Formula & Symmetry & Case & Method & dNN(Co–As) at q = 0 [Å] & off-center distance of the Co dopant, charge state 0 [Å] & dNN(Co–As) at q = -1 [Å] & off-center distance of the Co dopant, charge state -1 [Å] \\
\hline
Al4Sb3As & P-43m & Co on Al's site, an ordered alloy & DD-RSH-CAM & 2.50 & 0.10 & 2.50 & 0.05 \\